First-principles data

Crystal & Space group & Theory & Result \\
\hline
Hf6ZrTiC2N6 & Pm & PET-MAD-S 1.6 (machine-learned potential) & shear modulus (Hill average) 149.2 GPa; Young's modulus (Hill average) 365.2 GPa; highest zone-centre vibration of the computed cell 644.0 cm⁻¹; energy of mixing from Hf3ZrCN3 and Hf3TiCN3 in the R3m structure 5.310 meV/atom \\
Mg$_3$Zn$_2$CdS$_3$Se$_3$ & No. 8 & PET-MAD-S 1.6 (machine-learned potential) & shear modulus (Hill average) 22.16 GPa; Young's modulus (Hill average) 58.74 GPa; highest zone-centre vibration of the computed cell 345.7 cm⁻¹; energy of mixing from MgZnSSe and MgCdSSe in the R3m structure -4.400 meV/atom; Poisson's ratio (Hill average) 0.325; longitudinal speed of sound in a polycrystal 4.748 km/s \\
PtPd5Si3 & Amm2 & MACE-MPA-0 (machine-learned potential) & shear modulus (Hill average) 50.73 GPa; Young's modulus (Hill average) 139.3 GPa; Poisson's ratio (Hill average) 0.373; longitudinal speed of sound in a polycrystal 4.938 km/s; transverse speed of sound in a polycrystal 2.221 km/s; elastic Debye temperature 305.4 K \\
CoNi$_4$Si$_{10}$ & No. 71 & MACE-MPA-0 (machine-learned potential) & shear modulus (Hill average) 56.92 GPa; Young's modulus (Hill average) 154.1 GPa; Poisson's ratio (Hill average) 0.354 \\